(1 1 0)-oriented Zn3Pd2Ba surface (Cmcm) | r2SCAN meta-GGA (remark: on the Ba side of (110), with the saddle 0.74 eV below the gas) | kinetic barrier to dissociative adsorption of H2S gas with the r2SCAN meta-GGA 0.00 eV
(0 0 1)-oriented SnPd5Si surface (P4/mmm) | r2SCAN meta-GGA (remark: on the Pd side of (001), with the saddle 0.48 eV below the gas) | kinetic barrier to dissociative adsorption of H2S gas with the r2SCAN meta-GGA 0.00 eV